DFT results

Fe$_{2}$Ge$_{3}$ [R$\bar{3}$c] by r2SCAN → V/N 16 Å³/atom
Ru$_{3}$Rh$_{2}$ [P2$_{1}$/m] by r2SCAN → V/N 14 Å³/atom
βII-dilithium manganese silicate by r2SCAN → formation energy from the elements -2.6 eV atom⁻¹
Sc$_{2}$CoGe$_{2}$ [C2/m], (001) surface plane by r2SCAN → vacuum work function 3.8 eV
TaFeAs [Pnma], (110) surface plane by r2SCAN → vacuum work function 4.7 eV
NdTe [Fm-3m], (100) surface by r²SCAN+rVV10 → vacuum work function 3.1 eV
YSc$_{3}$O$_{6}$ [P2$_{1}$/m], nitrogen interstitial by r²SCAN, against HSE06's band edges → donor level below the CBM 2.08 eV, energy of the defect's acceptor level (E$_{VBM}$ = 0) 2.19 eV, ionisation energy of the defect's deepest level with respect to the closer band edge 2.08 eV
Zr$_{4}$TaAl$_{3}$ [I4/mcm], (211) surface plane by PBEsol → E$_{surf}$ 2.0 J/m2
Ti$_{4}$NH$_{3}$ [R$\bar{3}$m] by r2SCAN → formation energy from the elements -0.8 eV atom⁻¹
BiMg$_{2}$O$_{4}$ [Pmna] by r2SCAN → modulus of rigidity 60 GPa, elastic modulus (E) 156 GPa
AsTeSe [C2/m] by r2SCAN → formation energy from the elements 0.0 eV atom⁻¹
Al$_{4}$GeS$_{4}$ [Pa$\bar{3}$] by r2SCAN → calculated bandgap energy 3.2 eV
MgBeSi$_{2}$P$_{4}$ [I$\bar{4}$] by DD-r²SCANH → excess of the smallest direct bandgap over the fundamental bandgap at the DD-r2SCANH level 0.00 eV
AuSi [Imma], (015) surface plane by r2SCAN (remark: perhaps lowered by a distortion) → E$_{surf}$ 0.3 J/m2
Ba$_{2}$SnAs$_{2}$ [P2$_{1}$/c] by r²SCAN+rVV10 → compression modulus 37 GPa
ZnPt$_{7}$(SO$_{4}$)$_{8}$ [P$\bar{1}$], (102) surface plane by r2SCAN (remark: may be polar) → E$_{surf}$ 0.7 J/m2